Co3Ga2Al intermetallic in P4/mmm / PET-OMat-S (machine-learned potential) / bulk modulus B: 172 GPa
barium silver germanide BaAgGe3 in I4mm / PBEsol / bulk modulus B: 65 GPa
TiSi2-type RuAl2 / r²SCAN / bulk modulus B: 186 GPa
cesium silver selenide CsAgSe in P4/nmm / SG4 / bulk modulus B: 19 GPa
SrZrO2S in P4mm / PET-OMAD-S (machine-learned potential) / bulk modulus B: 92 GPa
titanium hafnium antimonide Ti2HfSb in P4/mmm / PBEsol / bulk modulus B: 121 GPa
Al4BP5 in R3m / GFN1-xTB (tight binding) / bulk modulus B: 81 GPa
RuNi3Al4 intermetallic in Im-3m / PET-OMat-S (machine-learned potential) / bulk modulus B: 171 GPa
CoNiB2 in Amm2 / PET-OMat-S (machine-learned potential) / bulk modulus B: 276 GPa
Cd2AuAg6Zn3 intermetallic in C2/m / PET-OMat-S (machine-learned potential) / bulk modulus B: 79 GPa
yttrium titanium fluoride YTiF6 in Fm-3m / PBEsol / bulk modulus B: 90 GPa
palladium zinc arsenide Pd5ZnAs in P4/mmm / HSE06 / bulk modulus B: 158 GPa
MoRu2RhAl2 in P4mm / PBEsol / bulk modulus B: 244 GPa
HfAgCu4 intermetallic in F-43m / PBEsol / bulk modulus B: 163 GPa
lanthanum platinum phosphide LaPt5P in P4/mmm / PBEsol / bulk modulus B: 192 GPa
Mg2ScZn intermetallic in F-43m / PET-OMat-S (machine-learned potential) / bulk modulus B: 50 GPa
CaAu2AgZn2 in P-3m1 / MACE-MPA-0 (machine-learned potential) / bulk modulus B: 57 GPa
RbTaSI4 in C2 / PET-OMat-S+D3(BJ) (machine-learned potential) / bulk modulus B: 13 GPa
Cd2MgS2Te in P3m1 / PET-OMAD-S (machine-learned potential) / bulk modulus B: 49 GPa
cesium silver carbide CsAgC2 in P4/mmm / optB88-vdW / bulk modulus B: 26 GPa
Sr2Zn intermetallic in I4/mcm / PET-MAD-S 1.6 (machine-learned potential) / bulk modulus B: 14 GPa
Ta3Au2 intermetallic in I4/mmm / SevenNet-l3i5 (machine-learned potential) / bulk modulus B: 183 GPa
Cr4N in Cmmm / MACE-MPA-0 (machine-learned potential) / bulk modulus B: 258 GPa
indium gallium sulfide InGaS2 in R3m / LDA / bulk modulus B: 38 GPa
OsAu5 intermetallic in Cmmm / MACE-MPA-0 (machine-learned potential) / bulk modulus B: 154 GPa
potassium aluminum silicide KAlSi in P-6m2 / PBEsol / bulk modulus B: 34 GPa
calcium tin arsenide CaSn2As in P4/mmm / HSE06 / bulk modulus B: 51 GPa
zirconium tantalum germanide ZrTa3Ge2 in Fmm2 / PET-OMat-S (machine-learned potential) / bulk modulus B: 175 GPa
potassium lithium antimonide KLi2Sb in R3m / PBEsol / bulk modulus B: 18 GPa
YNi2Al intermetallic in P6_3/mmc / MACE-MPA-0 (machine-learned potential) / bulk modulus B: 85 GPa
Li2TeBr6 in P-31m / rVV10 / bulk modulus B: 18 GPa
SbLaO3 in R3m / r²SCAN / bulk modulus B: 52 GPa